La4Bi2O9 in P1 by r²SCAN → Pugh ratio (K/G) 2.39, compressional wave velocity 3.79 km/s, sound velocity vT (shear mode) 1.96 km/s, mean acoustic wave velocity 2.20 km/s, Debye temp. 242 K, κ_min 0.58 W m⁻¹ K⁻¹
trigonal Ca4Pd2Ag3 in P-3m1, No. 164 by r²SCAN → unscreened plasma energy of the conduction electrons 4.26 eV, minimum unscreened plasma energy over polarizations 4.13 eV, first (lowest) plasmon energy 9.83 eV, plasmonic quality factor −ε1/ε2 at 633 nm 1.1, solar absorptance of an opaque sample 32 %, visible light transmittance of a 10 nm film 45 %